Relaxed structures from a DFT study of these cases:
- C on O's site with added H near the interface of amorphous HfO2 on amorphous InGaZnO4
- C on O's site near the interface of amorphous HfO2 on amorphous InGaZnO4

They can include metastable forms and reference structures, such as a clean host or a free molecule. Learned potentials proposed many of the starting structures, and made any amorphous part.

A periodic cell (CGa20HHf40In20O159Zn20, charge -1), relaxed in r2SCAN:
261
Lattice="11 0 0 0 11 0 0 0 26.3517" pbc="T T T"
O 7.922 1.088 0.052
O 6.043 8.452 0.147
In 1.707 9.36 0.27
O 4.365 5.748 0.428
O 5.167 0.138 0.456
Ga 0.846 4.375 0.718
O 3.423 8.309 0.687
O 10.35 5.628 0.843
In 9.576 2.164 0.932
Zn 5.205 2.06 1.021
O 0.182 7.989 1.174
O 7.718 9.829 1.5
Zn 6.94 7.539 1.646
O 7.18 5.496 1.684
In 4.84 9.623 1.827
In 1.906 1.096 1.949
O 0.747 10.333 1.913
Zn 7.303 0.658 2.032
O 0.709 2.851 1.964
O 1.816 5.422 1.978
In 9.717 9.524 1.952
O 6.673 2.515 2.245
Ga 9.001 5.582 2.211
In 3.643 6.618 2.215
O 3.666 2.213 2.259
O 8.741 7.499 2.378
O 9.243 3.739 2.583
Ga 0.669 6.824 2.555
O 9.202 0.973 2.825
O 5.315 7.797 2.833
Zn 2.947 3.844 2.927
Zn 6.194 4.238 2.88
O 3.244 10.559 2.858
O 2.006 7.891 3.18
O 5.933 10.939 3.267
O 4.531 4.92 3.427
Ga 1.699 9.706 3.611
O 10.431 5.974 3.654
Zn 4.3 1.012 3.832
Zn 8.205 2.517 3.784
In 0.042 3.851 3.796
O 10.236 9.316 4.027
O 1.202 0.665 4.149
O 1.902 4.078 4.547
O 7.597 5.968 4.588
In 9.016 7.62 4.598
In 10.156 0.364 4.772
In 5.681 7.072 4.798
Ga 6.732 10.353 4.82
O 6.847 3.212 4.969
O 3.602 6.63 4.997
O 7.138 8.609 5.018
O 10.051 2.657 5.197
O 3.774 2.207 5.424
O 2.285 9.544 5.387
O 8.125 0.362 5.579
In 3.614 4.556 5.645
O 5.285 0.044 5.749
Ga 7.248 4.731 5.91
Zn 5.597 2.053 6.025
Ga 2.916 7.946 6.024
In 2.089 0.644 6.109
O 5.584 5.414 6.385
O 9.727 7.566 6.59
O 0.061 10.779 6.634
O 4.68 8.286 6.751
Ga 10.578 3.094 6.927
Zn 0.228 8.84 6.926
O 1.654 7.455 7.214
Ga 4.867 10.048 7.234
Ga 7.949 0.706 7.417
O 1.077 2.054 7.418
O 0.029 4.815 7.404
O 8.339 4.779 7.394
O 6.648 2.079 7.643
Ga 9.672 6.088 7.647
O 3.163 4.547 7.727
O 3.227 10.732 7.739
Zn 5.507 6.817 7.775
O 9.359 2.117 7.95
Zn 1.662 5.771 8.126
O 6.365 10.444 8.207
Zn 2.284 2.975 8.541
O 7.229 7.143 8.65
O 8.907 10.643 8.571
In 10.808 0.607 8.808
O 0.624 9.362 8.854
In 7.839 3.349 8.954
Zn 5.59 1.226 9.181
In 7.756 9.048 9.156
Ga 2.393 9.974 9.229
O 4.115 2.618 9.293
O 4.548 6.319 9.389
O 10.216 6.653 9.4
Ga 4.411 4.444 9.541
O 1.644 0.425 10.018
O 3.665 8.856 9.951
O 6.27 4.434 10.058
O 2.033 5.827 10.082
Ga 10.939 8.286 10.169
O 7.113 1.79 10.326
O 1.497 3.003 10.342
O 4.639 0.354 10.576
O 8.972 3.924 10.606
In 6.398 6.622 10.587
Ga 3.15 7.187 10.615
O 9.306 8.974 10.716
Ga 9.621 5.623 10.831
O 10.121 1.158 10.855
O 6.502 8.837 10.874
In 3.154 1.782 11.095
Ga 4.901 9.694 11.181
O 1.444 8.155 11.261
In 8.267 0.45 11.397
Ga 1.716 4.476 11.372
O 3.69 4.197 11.465
Zn 6.788 3.238 11.722
O 8.207 6.425 11.661
Zn 0.655 0.393 11.873
O 10.988 5.024 11.908
O 4.595 6.87 11.934
In 9.828 2.995 12.333
H 2.788 10.757 12.282
In 8.842 8.482 12.742
Ga 4.46 5.233 12.769
O 10.88 9.743 12.782
C 2.511 0.646 12.86
O 7.924 2.077 12.912
O 4.526 9.511 12.945
O 6.147 4.475 13.098
Ga 1.028 8.271 13.108
O 7.99 10.448 13.167
O 1.609 3.847 13.314
O 10.477 7.229 13.388
O 10.802 1.631 13.507
O 2.04 6.631 13.485
Zn 7.816 5.712 13.586
Zn 5.71 8.241 13.601
O 9.448 4.475 13.921
O 7.393 7.58 13.877
Hf 0.329 5.481 14.055
Hf 1.702 2.086 14.268
Zn 3.347 10.388 14.26
Zn 10.512 10.789 14.258
O 4.184 5.396 14.592
Hf 7.651 0.933 14.723
O 1.896 8.826 14.77
O 5.901 2.232 15.124
Hf 5.617 4.191 15.348
Hf 2.992 7.033 15.276
O 4.749 8.025 15.327
O 7.295 5.177 15.539
O 9.188 10.948 15.602
O 0.921 0.253 15.651
O 3.19 2.571 15.715
O 8.742 2.394 15.767
O 0.53 2.807 15.795
O 10.289 5.957 15.809
O 6.342 10.825 15.827
O 1.733 5.444 15.862
Hf 9.088 4.354 16.117
O 3.802 10.531 16.138
Hf 4.709 1.25 16.529
Hf 10.338 1.318 16.705
Hf 5.688 9.107 16.764
Hf 1.191 9.593 16.803
O 7.389 8.093 16.977
O 2.295 7.745 17.124
O 10.698 8.17 17.149
Hf 1.89 3.372 17.298
O 5.385 4.332 17.309
Hf 0.56 6.307 17.396
O 10.825 4.218 17.569
O 8.247 4.701 17.914
O 4.975 7.433 17.944
O 10.496 10.568 17.887
O 5.922 1.511 18.087
Hf 6.668 6.17 18.147
Hf 8.963 8.775 18.138
O 3.503 2.3 18.233
O 1.059 1.852 18.311
O 2.272 10.205 18.314
O 9.342 1.964 18.355
O 2.065 5.116 18.531
O 5.104 9.935 18.604
O 7.945 10.422 18.658
Hf 3.514 8.497 19.049
Hf 5.22 3.258 19.157
O 8.069 7.207 19.204
Hf 9.781 3.813 19.275
O 10.569 6.072 19.273
Hf 2.541 0.842 19.613
Hf 9.603 0.428 19.668
O 5.777 5.35 19.699
O 1.648 7.775 19.718
Hf 6.287 0.257 19.798
O 9.947 8.858 19.992
O 6.829 2.574 20.201
Hf 1.362 5.748 20.346
O 4.539 1.293 20.362
O 8.59 4.82 20.5
O 0.485 0.191 20.565
O 2.961 9.966 20.619
O 0.417 3.998 20.657
O 4.239 7.633 20.702
O 9.655 2.239 20.788
O 4.138 3.847 20.782
Hf 9.242 6.724 20.88
O 8.073 0.21 20.999
Hf 0.757 9.136 21.043
O 2.242 1.999 21.31
O 5.969 9.923 21.485
Hf 4.65 5.736 21.596
O 0.139 6.995 21.738
Hf 7.564 3.578 21.77
Hf 0.361 2.243 21.869
O 7.913 7.834 21.887
O 2.525 5.921 21.967
Hf 4.105 2.346 22.303
O 6.485 5.222 22.283
Hf 4.154 9.246 22.272
Hf 7.876 9.786 22.428
O 2.052 8.693 22.598
O 10.087 9.559 22.564
O 4.021 0.254 22.841
O 8.917 5.58 22.836
O 6.142 2.459 22.882
O 5.063 7.402 23.108
O 4.126 4.303 23.208
O 8.715 2.869 23.291
O 0.608 0.825 23.45
Hf 1.525 6.955 23.432
O 0.403 3.412 23.506
Hf 7.236 6.725 23.562
O 8.514 0.09 24.031
O 7.205 8.764 24.132
O 3.232 2.138 24.285
Hf 9.669 4.439 24.356
Hf 10.405 10.415 24.378
O 3.949 9.299 24.514
O 6.125 0.328 24.57
Hf 7.285 2.033 24.595
O 0.091 6.032 24.579
O 2.951 6.364 24.694
Hf 4.122 0.273 24.88
O 5.884 5.865 24.897
O 0.635 8.641 24.909
Hf 1.188 2.079 25.001
Hf 3.977 4.377 25.173
O 8.505 6.397 25.22
Hf 4.577 7.451 25.326
O 8.188 3.67 25.591
O 5.532 3.085 25.724
Hf 7.302 10.04 25.786
O 10.798 0.802 25.93
O 10.722 3.351 25.918
Hf 10.169 7.294 25.86
O 9.307 9.237 25.862
O 2.236 3.719 26.012
O 2.379 0.419 26.139
Zn 6.802 4.841 26.273

A periodic cell (CGa20HHf40In20O159Zn20, charge +4, net moment 1 μB), relaxed in r2SCAN:
261
Lattice="11 0 0 0 11 0 0 0 26.3517" pbc="T T T"
O 7.893 1.154 0.075
O 6.095 8.479 0.185
In 1.838 9.391 0.311
O 5.279 0.133 0.44
O 4.526 5.742 0.437
Ga 0.941 4.54 0.757
O 10.414 5.721 0.84
O 3.491 8.264 0.83
In 9.479 2.329 0.889
Zn 5.326 2.08 1.003
O 0.329 8.053 1.234
O 7.696 9.895 1.576
In 1.925 1.208 1.739
O 7.247 5.537 1.749
Zn 7.039 7.601 1.662
In 4.948 9.637 1.851
In 9.752 9.627 1.943
O 0.777 10.435 1.901
O 3.722 2.26 2.144
O 0.978 3.093 2.067
O 1.921 5.649 2.053
Zn 7.357 0.677 2.179
Ga 9.088 5.661 2.209
O 6.727 2.496 2.347
In 3.896 6.513 2.266
O 8.828 7.565 2.385
O 9.327 3.821 2.603
O 3.278 10.672 2.614
Ga 0.769 6.988 2.689
O 9.301 1.067 2.76
Zn 2.875 3.804 2.904
Zn 6.329 4.253 2.949
O 5.463 7.839 2.901
O 4.571 4.744 3.412
O 5.898 10.953 3.458
Ga 1.82 9.983 3.562
Zn 4.309 1.12 3.681
O 10.489 6.079 3.718
O 1.739 8.135 3.73
In 0.111 3.985 3.832
Zn 8.303 2.595 3.861
O 1.238 0.759 4.146
O 10.099 9.431 4.072
In 9.075 7.702 4.631
In 10.242 0.449 4.701
O 1.974 4.115 4.658
O 3.731 6.707 4.742
O 7.696 6.118 4.777
In 5.803 7.286 4.929
Ga 6.826 10.461 4.947
O 6.932 3.364 5.065
O 10.084 2.784 5.2
O 2.873 9.894 5.199
O 7.297 8.756 5.271
O 8.233 0.664 5.398
O 3.872 2.085 5.391
In 3.804 4.646 5.474
Ga 2.771 8.075 5.478
Zn 5.671 2.141 6.033
In 2.197 0.701 6.058
Ga 7.309 4.864 6.076
O 5.788 0.128 6.317
O 5.596 5.531 6.401
O 4.642 8.315 6.624
O 0.135 10.737 6.672
Ga 10.654 3.257 6.886
O 1.669 7.633 6.876
O 9.526 7.729 7.109
Zn 0.185 8.85 7.081
Ga 8.123 1.097 7.182
O 1.066 2.067 7.256
Ga 4.72 10.011 7.281
O 0.066 4.969 7.416
O 3.307 4.569 7.625
O 8.334 4.887 7.631
O 6.762 2.24 7.701
Zn 1.81 5.918 7.707
Zn 5.177 6.888 7.787
O 3.083 10.699 7.808
O 9.458 2.28 7.956
Ga 9.709 6.098 8.031
Zn 2.412 2.965 8.157
O 8.701 10.8 8.335
In 8.199 8.846 8.51
In 10.794 0.66 8.666
O 6.871 7.367 8.681
O 5.767 10.275 8.885
Zn 5.718 1.255 9.094
O 4.148 2.422 9.104
O 0.379 9.329 9.125
In 7.963 3.39 9.162
Ga 2.194 9.815 9.18
Ga 4.433 4.347 9.37
O 4.451 6.252 9.459
O 1.781 6.022 9.65
O 9.899 6.652 9.829
O 1.308 2.95 9.857
O 3.5 8.72 9.857
O 6.223 4.342 9.958
O 1.778 0.332 10.136
O 7.083 1.695 10.422
Ga 5.08 9.515 10.385
In 6.344 6.422 10.451
Ga 2.949 7.077 10.628
O 8.817 9.114 10.583
O 10.122 1.133 10.678
Ga 1.505 4.553 10.659
Ga 10.662 8.355 10.688
In 2.955 1.934 10.797
O 8.932 3.973 10.96
O 3.391 4.08 11.054
In 8.345 0.208 11.217
O 4.5 0.078 11.279
O 1.438 7.974 11.423
O 6.006 8.395 11.45
Ga 9.605 5.681 11.483
Zn 0.6 0.168 11.61
Zn 6.885 3.013 11.894
O 0.316 4.799 12.01
O 7.761 6.24 11.963
O 4.007 6.45 12.073
In 10.111 2.767 12.317
O 10.784 9.662 12.41
O 10.05 7.272 12.513
C 4.228 0.228 12.583
In 8.119 8.341 12.614
O 3.489 1.334 12.787
Ga 3.918 4.692 12.844
O 8.245 1.878 12.902
O 5.705 3.985 13.03
Zn 5.012 7.761 13.045
O 7.792 10.343 13.04
O 0.658 1.44 13.135
Ga 0.753 7.988 13.175
H 5.045 0.044 13.288
O 2.404 3.723 13.532
Zn 6.885 5.621 13.606
O 9.871 4.178 13.906
O 1.757 6.62 13.99
O 6.698 7.6 14.107
Zn 10.884 10.69 14.105
Hf 0.785 4.84 14.287
Zn 2.973 9.802 14.37
Hf 7.852 0.825 14.626
Hf 2.269 1.857 14.619
O 4.37 5.337 14.638
O 4.152 8.334 14.685
O 1.169 9.152 14.654
O 3.581 0.347 15.252
O 6.121 1.853 15.287
O 7.201 4.822 15.288
O 9.496 0.002 15.365
Hf 5.39 3.729 15.509
O 0.819 2.952 15.578
O 6.582 10.365 15.591
O 8.901 2.394 15.722
O 10.464 5.888 15.65
Hf 3.269 6.705 15.657
O 1.055 0.432 15.761
Hf 9.056 4.388 15.879
O 3.503 2.886 15.952
Hf 5.997 8.426 15.954
O 1.929 5.252 16.108
Hf 5.135 0.407 16.562
Hf 10.48 1.486 16.699
O 4.995 6.826 16.863
O 7.533 7.762 16.947
Hf 0.93 9.64 16.85
O 2.161 7.836 17.052
O 10.517 8.15 17.239
Hf 1.985 3.53 17.43
O 5.648 4.128 17.402
Hf 0.464 6.322 17.383
O 4.831 9.515 17.379
O 10.873 4.187 17.506
O 8.357 4.795 17.762
O 10.419 10.647 17.838
Hf 6.742 5.979 18.058
O 2.278 10.368 18.124
O 5.709 1.253 18.233
O 1.018 1.904 18.234
O 9.33 2.005 18.335
Hf 8.817 8.751 18.283
O 3.357 2.598 18.602
O 2.054 5.303 18.592
O 7.868 10.465 18.799
Hf 3.373 8.695 18.928
Hf 9.834 3.842 19.239
O 10.537 6.129 19.248
Hf 5.191 3.26 19.26
O 7.944 7.209 19.296
Hf 2.529 0.972 19.615
O 5.721 5.385 19.629
Hf 9.648 0.502 19.656
O 1.595 7.99 19.706
O 9.853 8.907 20.037
Hf 6.461 0.522 20.084
O 6.917 2.596 20.227
O 3.36 10.137 20.345
O 8.554 4.817 20.398
Hf 1.35 5.914 20.384
O 4.298 7.705 20.43
O 0.558 0.165 20.486
O 4.623 1.449 20.505
O 9.771 2.302 20.748
O 0.44 4.134 20.665
O 4.17 3.959 20.861
Hf 9.198 6.7 20.889
O 8.238 0.341 21.143
Hf 0.573 9.18 21.144
O 2.241 2.057 21.342
Hf 4.675 5.874 21.535
O 6.078 10.038 21.505
Hf 7.615 3.709 21.843
O 0.114 7.083 21.754
Hf 0.39 2.403 21.921
O 2.565 6.092 21.962
O 8.009 7.906 21.951
O 6.504 5.352 22.233
Hf 4.213 9.329 22.183
Hf 4.122 2.469 22.345
O 2.123 8.825 22.473
Hf 7.963 9.849 22.519
O 10.137 9.623 22.654
O 4.015 0.279 22.843
O 8.907 5.538 22.785
O 6.178 2.567 22.885
O 5.066 7.521 23.007
O 4.147 4.426 23.226
O 8.749 2.966 23.361
O 0.591 0.958 23.471
O 0.45 3.56 23.547
Hf 1.611 7.103 23.474
Hf 7.285 6.799 23.57
O 8.574 0.136 24.118
O 7.23 8.825 24.183
O 3.287 2.229 24.323
Hf 9.71 4.558 24.437
O 6.162 0.399 24.532
Hf 10.465 10.544 24.487
Hf 7.294 2.119 24.631
O 0.152 6.159 24.565
O 3.951 9.331 24.579
O 2.994 6.458 24.747
Hf 4.16 0.311 24.86
O 5.939 5.958 24.866
O 0.715 8.745 24.939
Hf 1.22 2.216 25.006
Hf 4.03 4.425 25.173
O 8.616 6.455 25.179
Hf 4.633 7.522 25.354
O 5.613 3.142 25.72
O 8.251 3.738 25.706
Hf 7.298 10.139 25.836
Hf 10.259 7.395 25.902
O 10.841 0.953 25.986
O 10.794 3.469 25.983
O 2.286 3.833 26.035
O 9.372 9.329 25.978
O 2.402 0.457 26.079
Zn 6.791 4.927 26.318

A periodic cell (CGa20HHf40In20O159Zn20, charge +3), relaxed in r2SCAN:
261
Lattice="11 0 0 0 11 0 0 0 26.3517" pbc="T T T"
O 7.894 1.024 0.044
O 6.05 8.398 0.078
In 1.722 9.321 0.237
O 5.215 0.09 0.429
O 4.397 5.676 0.421
Ga 0.837 4.375 0.696
O 3.426 8.254 0.663
O 10.3 5.567 0.78
In 9.512 2.162 0.893
Zn 5.234 2.025 0.991
O 0.209 7.929 1.165
O 7.62 9.762 1.529
Zn 6.985 7.51 1.553
O 7.154 5.433 1.727
In 4.855 9.584 1.778
In 1.866 1.065 1.855
O 1.804 5.438 1.945
In 9.692 9.544 1.887
O 0.755 10.277 1.861
O 0.78 2.887 1.972
Zn 7.273 0.585 2.054
O 3.65 2.185 2.149
In 3.647 6.579 2.147
Ga 8.997 5.515 2.159
O 6.651 2.411 2.314
O 8.746 7.436 2.355
O 9.278 0.846 2.626
O 9.219 3.674 2.607
Ga 0.689 6.834 2.58
O 5.334 7.76 2.72
O 3.229 10.521 2.711
Zn 2.874 3.797 2.792
Zn 6.188 4.163 2.926
O 2.061 7.825 3.263
O 4.481 4.851 3.417
O 5.821 10.883 3.376
Ga 1.742 9.677 3.547
O 10.434 5.942 3.631
Zn 4.232 1.01 3.672
Zn 8.191 2.429 3.827
In 0.058 3.847 3.765
O 10.328 9.259 3.943
O 1.256 0.65 4.056
O 1.944 4.037 4.502
In 10.23 0.351 4.554
In 5.841 7.249 4.635
In 9.12 7.58 4.564
O 7.524 6.017 4.782
Ga 6.828 10.403 4.801
O 7.307 8.688 4.945
O 6.787 3.245 4.965
O 3.904 6.704 5.111
O 8.188 0.663 5.171
O 10.151 2.629 5.155
O 2.476 9.622 5.305
O 3.774 1.905 5.363
In 3.655 4.628 5.458
In 2.094 0.655 6.04
Zn 5.521 2.112 6.038
Ga 7.242 4.676 6.012
Ga 3.09 8.059 6.002
O 5.947 0.087 6.293
O 0.098 10.662 6.412
O 9.86 7.521 6.537
O 4.808 8.485 6.745
O 5.573 5.058 6.785
Zn 0.364 8.77 6.78
Ga 10.597 3.122 6.887
Ga 7.825 0.942 7.019
O 1.8 7.522 7.144
O 8.415 4.741 7.403
O 0.053 4.83 7.379
O 1.025 1.971 7.486
O 3.105 4.479 7.488
Zn 5.772 6.998 7.505
Ga 4.848 10.172 7.452
O 9.26 2.088 7.7
O 6.57 2.164 7.703
Ga 9.659 6.102 7.664
O 3.155 10.852 7.797
Zn 1.682 5.774 7.889
O 8.556 10.492 7.874
In 10.489 0.35 8.3
Zn 2.365 2.904 8.475
Ga 4.837 4.468 8.519
O 7.382 7.228 8.525
O 0.756 9.621 8.883
In 7.946 3.273 9.037
O 4.701 6.347 8.996
O 5.784 10.284 9.034
In 7.615 9.185 9.113
O 4.191 2.809 9.162
Zn 5.506 1.309 9.327
O 10.232 6.776 9.386
Ga 2.518 10.341 9.491
O 6.351 4.465 9.729
O 2.072 5.971 9.865
Ga 10.786 8.486 9.981
O 9.585 3.94 10.138
O 10.021 0.939 10.196
Ga 3.519 6.989 10.215
O 3.393 8.811 10.228
O 7.094 1.764 10.411
O 1.652 3.084 10.374
In 6.514 6.455 10.381
O 3.935 0.321 10.462
O 9.212 9.238 10.581
Zn 10.853 2.52 10.774
Ga 9.782 5.601 10.818
O 6.53 8.656 10.947
O 1.421 0.083 10.988
Ga 4.936 9.755 10.983
H 1.853 8.504 11.052
Ga 1.68 4.771 11.174
In 3.676 2.37 11.379
O 0.991 8.162 11.363
In 8.483 0.654 11.496
O 8.276 6.321 11.574
O 4.675 6.693 11.675
Zn 6.127 2.763 12.032
O 0.159 5.35 12.045
C 1.811 0.132 12.18
O 2.97 4.337 12.381
In 8.358 8.412 12.361
O 2.051 1.281 12.752
O 4.832 9.786 12.839
Ga 4.392 5.339 12.857
O 2.007 10.093 12.903
O 7.565 1.969 13.065
In 9.755 2.781 13.202
O 5.983 4.433 13.178
O 8.172 10.449 13.183
Ga 1.025 8.418 13.279
O 10.22 8.43 13.499
Zn 7.597 5.613 13.554
O 1.858 6.773 13.668
Zn 5.643 8.318 13.7
O 7.244 7.481 13.802
O 9.341 4.711 13.922
O 0.775 3.424 14.239
Hf 0.421 5.357 14.206
Zn 3.638 10.016 14.331
Zn 9.78 9.991 14.458
O 4.277 5.766 14.681
Hf 7.32 0.89 14.756
Hf 1.899 1.801 14.863
O 1.81 8.822 15.016
O 0.308 0.021 15.268
O 5.885 2.279 15.348
O 4.575 8.469 15.391
O 8.872 2.451 15.458
Hf 5.378 4.229 15.462
Hf 2.953 7.146 15.464
O 3.114 0.315 15.599
O 7.143 5.116 15.597
O 5.876 10.787 15.744
O 3.349 2.931 15.761
O 10.274 6.021 15.795
O 8.664 10.851 15.798
O 1.755 5.509 15.957
Hf 8.987 4.466 16.113
O 0.879 2.034 16.522
Hf 10.023 1.168 16.622
Hf 4.639 1.28 16.657
Hf 1.048 9.645 16.806
O 7.472 7.797 16.952
Hf 5.947 9.107 17.028
O 10.64 8.187 17.189
O 2.253 7.816 17.29
O 10.824 4.195 17.434
O 5.31 4.392 17.423
Hf 0.516 6.336 17.459
Hf 1.884 3.42 17.656
O 8.246 4.687 17.924
O 10.379 10.601 17.861
O 5.027 7.527 17.961
O 5.975 1.562 18.108
O 3.472 2.201 18.247
Hf 6.683 6.101 18.167
Hf 8.894 8.659 18.241
O 2.154 10.403 18.226
O 9.332 1.937 18.337
O 7.427 10.046 18.38
O 4.812 10.145 18.415
O 2.019 5.222 18.636
O 1.064 2.368 19.115
Hf 3.425 8.574 19.052
Hf 5.251 3.273 19.257
Hf 9.925 3.747 19.288
O 10.522 6.063 19.264
O 8.057 7.146 19.313
Hf 9.771 0.423 19.736
Hf 6.262 0.279 19.78
Hf 2.554 0.883 19.758
O 5.78 5.337 19.754
O 1.555 7.863 19.758
O 9.897 9.13 19.962
O 6.819 2.542 20.279
O 4.546 1.315 20.396
O 8.597 4.683 20.439
Hf 1.337 5.867 20.456
O 0.566 0.199 20.634
O 2.971 9.98 20.597
O 4.187 7.636 20.655
O 8.093 0.106 20.773
O 9.717 2.206 20.802
O 4.091 3.853 20.794
O 0.307 4.199 20.877
Hf 9.211 6.533 20.968
Hf 0.706 9.16 21.138
O 5.974 9.918 21.429
O 2.299 1.993 21.495
Hf 4.643 5.75 21.606
Hf 7.594 3.587 21.833
O 0.082 7.056 21.763
Hf 0.413 2.342 21.91
O 7.974 7.795 21.898
O 2.521 5.973 22.029
O 6.488 5.23 22.273
Hf 4.155 9.237 22.27
Hf 4.143 2.366 22.364
Hf 7.899 9.756 22.375
O 2.059 8.713 22.612
O 10.085 9.584 22.557
O 4.035 0.233 22.841
O 8.889 5.482 22.817
O 6.177 2.467 22.917
O 5.066 7.392 23.082
O 4.14 4.318 23.21
O 8.745 2.861 23.345
O 0.57 0.854 23.453
Hf 1.518 6.989 23.509
O 0.438 3.444 23.57
Hf 7.225 6.717 23.574
O 8.505 0.091 23.981
O 7.225 8.773 24.079
O 3.289 2.146 24.329
Hf 9.675 4.42 24.431
Hf 10.379 10.45 24.396
O 6.123 0.313 24.541
O 3.953 9.264 24.501
Hf 7.296 2.006 24.615
O 0.066 6.037 24.58
O 2.928 6.345 24.731
Hf 4.129 0.242 24.868
O 5.888 5.841 24.885
O 0.606 8.629 24.896
Hf 1.201 2.06 25.011
Hf 3.976 4.33 25.178
O 8.499 6.373 25.197
Hf 4.573 7.416 25.305
O 5.564 3.071 25.732
O 8.209 3.625 25.681
Hf 7.26 10.025 25.768
O 10.805 0.784 25.941
O 10.73 3.301 25.931
Hf 10.15 7.292 25.872
O 9.29 9.249 25.905
O 2.231 3.71 26.012
O 2.378 0.379 26.093
Zn 6.758 4.797 26.296
